Computed values

According to PBEsol, InGeBr$_{3}$ in R$\bar{3}$, rhombohedral has a lattice constant a of 7.140 Å, a lattice constant c of 22.18 Å, a density of 4.346 g/cm³, a mean distance to the nearest neighbour of 2.839 Å and a shortest distance between two atoms of 2.760 Å.

According to HISS, the (11-20) surface of Mg2CdZnTe4 in R3m (6.7 Å film) has a calculated smallest direct gap of 3.123 eV.

At the HSE06 level, the (10-10) surface of Bi2AsTe in R-3m (7.8 Å film) shows a work function of 4.4 eV.

At the BEEF-vdW level, BiAu$_{4}$In$_{2}$Sb in Pmm2, orthorhombic shows a density of states within about 0.4 eV of the Fermi level of 0.418 states/eV per atom and an energy of mixing from InAu2Bi and InAu2Sb in the Pmma structure of -2.703 meV/atom.

At the HSE06 level, silver incorporated on the copper sublattice (Ag$_{\mathrm{Cu}}$) in Al$_{9}$Cu$_{2}$Pt$_{4}$ in P$\bar{1}$, triclinic (1 in 4) shows a substitution energy of 0.6 eV.

According to HSE06, a neutral N interstitial in Zr8C3N4 in C2/m (30-atom cell, from the pure elements) (remark: doubtful: it includes the strain energy of another functional's geometry) has a formation energy of -3.4 eV.

At the PBEsol level, SrBaH$_{2}$Br$_{4}$ in Pm, monoclinic shows a bulk modulus of 21 GPa.

According to HSE06, titanium incorporated on the silicon sublattice (Ti$_{\mathrm{Si}}$) in hexagonal WSi$_{2}$ (1 in 18) has a calculated gap between filled and empty levels of 0.089 eV.

At the PBEsol level, angelellite (Fe$_{4}$As$_{2}$O$_{11}$) in P$\bar{1}$, triclinic (remark: not the ground state) shows a formation energy of -1.2 eV/atom.

At the r²SCAN+D3(BJ)-ATM level, Ge substituting for Al (next to 4 As) in Ga2Al4As5Sb in R3 (1 in 16) (remark: doubtful) shows a net spin moment of the cell of 0.480 μB and a largest spin moment on one atom of 0.062 μB.

At the vdW-DF-cx level, a neutral tantalum vacancy (V$_{\mathrm{Ta}}$) (site 1 of 2) in TaTe$_{3}$ in P2$_{1}$/m, monoclinic (32-atom cell, Ta-rich) (remark: doubtful: it includes the strain energy of another functional's geometry) shows a formation energy of 2.4 eV.

According to r2SCAN, CrLaCl$_{2}$F$_{4}$ in I4/mmm, tetragonal (remark: doubtful: the cell and its end members may not have kept one structure) has an energy of mixing from LaCrF6 and LaCrCl6 in the Fm-3m structure of -14.12 meV/atom.